Calculated properties

Q: What does r2SCAN meta-GGA give for In-site Be adjacent to a P vacancy in InP (in the q = +2 charge state)?
A: The Bader charge of P (mean over 3 atoms 2.8 Å from the defect's centre) is -1.15 e, the Bader charge of In (mean over 3 atoms 3.9 Å from the defect's centre) is 0.76 e, the Bader charge of In (mean over 6 atoms 4.2 Å from the defect's centre) is 0.83 e, the Bader charge of P (mean over 2 atoms 4.5 Å from the defect's centre) is -0.80 e, the Bader charge of In (mean over 2 atoms 4.9 Å from the defect's centre) is 0.82 e and the Bader charge of In (one atom 5.0 Å from the defect's centre) is 0.82 e.